Computed values

Formula	Case	Functional	Remark	Ru-H bond distance [Å]	d<sub>min</sub>(Ru–Ru) [Å]	Maximum Ru–Ru bond length [Å]	Ruthenium–ruthenium bond length to the adsorbed species [Å]
Ru(0001), with a quarter layer of O in hcp hollows (2×2)	surface Ru atom (bonded to H and 9 Ru, and to Ru of the adsorbate; 1.2 Å below the adsorbate-free surface's top heavy atom) beside intact adsorbed (benzene)(1,3-cyclohexadiene)ruthenium, coverage 0.99 per nm²	r2SCAN+rVV10	partly dissociated, with a bond stretched by over 18%; at best metastable, as a reacted form is lower	2.03	2.56	2.74	2.88